## Fe2ZrSi2 (I4/mmm)
DFT (PBEsol) results
DOS near EF (about ±0.2 eV): 0.762 states/eV per atom
Hill shear modulus: 94.13 GPa
polycrystalline Young's modulus (Hill): 243.8 GPa
second-order elastic constant C11: 300.6 GPa
second-order elastic constant C12: 133.5 GPa
second-order elastic constant C13: 156.2 GPa

## AgCuIn2 (P3m1)
WC results
DOS near EF (about ±0.2 eV): 0.360 states/eV per atom